## TaW2SnSe3S5 (P3m1)
DFT-PBE results
calculated energy band gap: 0.00 eV

## GaS, two-dimensional crystal, +1% in-plane uniaxial strain perpendicular to the shortest lattice vector, other dimensions fixed
DFT-PBE results
calculated energy band gap: 2.22 eV